With r²SCAN+rVV10 with HSE06 band edges, we obtain for Re substituting for B (ReB) in h-boron nitride in P6₃/mmc (at the chemical potential limit most favorable to the defect) a formation energy with Fermi level in mid gap of 6.52 eV. With r²SCAN with HSE06 band edges, we obtain for Li on Cd's site in MgCdO2 in R-3m (in the growth that favours it most) a formation energy with Fermi level in mid gap of 0.54 eV. With r²SCAN with HSE06 band edges, we obtain for F substituting for O (FO) in 2H-barium nickelate (at the chemical potential limit most favorable to the defect) (remark: further charges may be stable) a formation energy with Fermi level in mid gap of 0.75 eV. With r²SCAN with HSE06 band edges, we obtain for Nb substituting for Zr (NbZr) in orthorhombic Ti₂ZrPb₃O₉ in Pmm2 (at the chemical potential limit most favorable to the defect) (remark: further charges may be stable) a formation energy with Fermi level in mid gap of -0.59 eV. Calculations on Dy substituting for Y (DyY) in B-type yttrium oxide (4i, frac. coords. 0.19 0 0.14, growth conditions minimizing the defect's E_form) with r²SCAN with HSE06 band edges (remark: further charges may be stable) yield a formation energy with Fermi level in mid gap of 0.12 eV. Calculations on La on Ba's site in BaZn2O3 in Immm (in the growth that favours it most) with r²SCAN with HSE06 band edges (remark: further charges may be stable) yield a formation energy with Fermi level in mid gap of 0.20 eV. Calculations on antisite O on the F sublattice (OF) in titanite-type AlCaSiO₄F (at the chemical potential limit most favorable to the defect) with r²SCAN with HSE06 band edges yield a formation energy with Fermi level in mid gap of -0.24 eV. With r²SCAN with HSE06 band edges, we obtain for the Fe interstitial (Feᵢ) in B-tantalum pentoxide (at the chemical potential limit most favorable to the defect) (remark: further charges may be stable) a formation energy with Fermi level in mid gap of -1.49 eV. Calculations on Gd on Y's site in hexagonal Y2O2S in P-3m1 (in the growth that favours it most) with r²SCAN with HSE06 band edges yield a formation energy with Fermi level in mid gap of 0.01 eV. Calculations on a Sn self-interstitial (Snᵢ) in tetragonal rutile tin dioxide (at the chemical potential limit most favorable to the defect) with r²SCAN with HSE06 band edges (remark: further charges may be stable) yield a formation energy with Fermi level in mid gap of 0.60 eV. Calculations on Fe substituting for Zn (FeZn) in orthorhombic MoZnTeO₆ in P2₁2₁2 (at the chemical potential limit most favorable to the defect) with r²SCAN+rVV10 with HSE06 band edges yield a formation energy with Fermi level in mid gap of -0.18 eV. Calculations on Mg on Ti's site in Mg2TiO4 in P4122 (in the growth that favours it most) with r²SCAN with HSE06 band edges (remark: further charges may be stable) yield a formation energy with Fermi level in mid gap of 1.61 eV. Calculations on Sn substituting for Bi (SnBi) in monoclinic TaBiBa₂O₆ in C2/m (at the chemical potential limit most favorable to the defect) with r²SCAN with HSE06 band edges (remark: The perfect crystal gains by a distortion that a defect or a carrier set off in another calculation, so it is probably unstable at 0 K, and these numbers are for the undistorted form) yield a formation energy with Fermi level in mid gap of 0.48 eV. Calculations on Mo substituting for vanadium (Mo_V) in rhombohedral BaZn₃V₂O₁₀H₂ in R3̄m (at the chemical potential limit most favorable to the defect) with r²SCAN with HSE06 band edges (remark: further charges may be stable; By its imaginary polar vibration the perfect crystal would distort at 0 K, and these numbers are for the undistorted form) yield a formation energy with Fermi level in mid gap of -0.09 eV. With r²SCAN with HSE06 band edges, we obtain for vanadium substituting for Ca in orthorhombic CaSr₃O₄ in Cmmm (at the chemical potential limit most favorable to the defect) a formation energy with Fermi level in mid gap of 0.43 eV. Calculations on a Ge self-interstitial (Geᵢ) in monoclinic MgGeN₂ (magnesium germanium nitride) in Cm (in equilibrium with the host's decomposition products) with r²SCAN with HSE06 band edges (remark: further charges may be stable) yield a formation energy with Fermi level in mid gap of 5.81 eV. With r²SCAN with HSE06 band edges, we obtain for Mn substituting for Pt (MnPt) in cubic Bi₂Pt₂O₇ (bismuth platinate) in Fd3̄m (in equilibrium with the host's decomposition products) (remark: further charges may be stable) a formation energy with Fermi level in mid gap of 0.24 eV. Calculations on Mn substituting for Na (MnNa) in orthorhombic NaKS in Pnma (at the chemical potential limit most favorable to the defect) with r²SCAN with HSE06 band edges (remark: further charges may be stable) yield a formation energy with Fermi level in mid gap of 0.08 eV. With r²SCAN with HSE06 band edges, we obtain for vanadium substituting for Si in tetragonal Ba₃SiO₅ (tribarium silicate) in I4/mcm (at the chemical potential limit most favorable to the defect) a formation energy with Fermi level in mid gap of -0.31 eV. With r²SCAN with HSE06 band edges, we obtain for N on O's site in monoclinic HfO2 in P21/c (site 4e at 0.43 0.17 0.66, in the growth that favours it most) a formation energy with Fermi level in mid gap of 1.68 eV. Calculations on S substituting for N (SN) in monoclinic NbMg₂N₃ in C2/c (crystallographic site 4e at (0, 0.1, 0.25), synthesis conditions most favoring the defect) with r²SCAN with HSE06 band edges (remark: further charges may be stable) yield a formation energy with Fermi level in mid gap of 1.73 eV. Calculations on Cl substituting for O (ClO) in triclinic Ca₅Ge₃O₁₁ in P1̄ (2i, frac. coords. 0.29 0.99 0.1, growth conditions minimizing the defect's E_form) with r²SCAN with HSE06 band edges (remark: further charges may be stable) yield a formation energy with Fermi level in mid gap of 0.74 eV. With r²SCAN with HSE06 band edges, we obtain for La substituting for Ba (LaBa) in monoclinic Hf₂BaO₅ in C2/m (4i, frac. coords. 0.15 0 0.5, growth conditions minimizing the defect's E_form) (remark: further charges may be stable) a formation energy with Fermi level in mid gap of -1.50 eV. With r²SCAN+rVV10 with HSE06 band edges, we obtain for Mn on Bi's site in AcBi3S6 in P21/m (site 2e at 0.34 0.25 0.9, in the growth that favours it most) (remark: further charges may be stable) a formation energy with Fermi level in mid gap of 0.68 eV. With r²SCAN with HSE06 band edges, we obtain for a Ti self-interstitial (Tiᵢ) in pyrochlore thulium titanate (at the chemical potential limit most favorable to the defect) a formation energy with Fermi level in mid gap of -0.83 eV. Calculations on La substituting for Ge (LaGe) in zinc-blende GeSi (at the chemical potential limit most favorable to the defect) with r²SCAN with HSE06 band edges yield a formation energy with Fermi level in mid gap of 4.53 eV. Calculations on Nb on Mo's site in LiInMo3O8 in P3m1 (in the growth that favours it most) with r²SCAN with HSE06 band edges yield a formation energy with Fermi level in mid gap of 1.05 eV. Calculations on O vacancy in zircon-type LuVO4 in I41/amd (in the growth that favours it most) with r²SCAN with HSE06 band edges (remark: further charges may be stable) yield a formation energy with Fermi level in mid gap of 0.09 eV. Calculations on a F self-interstitial (Fᵢ) in L-Mg₂NF (at the chemical potential limit most favorable to the defect) with r²SCAN with HSE06 band edges yield a formation energy with Fermi level in mid gap of 2.30 eV. With r²SCAN with HSE06 band edges, we obtain for K substituting for Ba (KBa) in monoclinic ZnBa₂O₃ in C2/c (Wyckoff site 8f, x = 0.23, y = 0.21, z = 0.35, optimal growth conditions for forming this defect) (remark: further charges may be stable) a formation energy with Fermi level in mid gap of -0.75 eV. With r²SCAN with HSE06 band edges, we obtain for W substituting for Sb (WSb) in double perovskite ScCa₂SbO₆ (at the chemical potential limit most favorable to the defect) (remark: further charges may be stable) a formation energy with Fermi level in mid gap of -0.51 eV. With r²SCAN with HSE06 band edges, we obtain for Re substituting for Ti (ReTi) in rutile titanium dioxide (at the chemical potential limit most favorable to the defect) a formation energy with Fermi level in mid gap of -0.97 eV.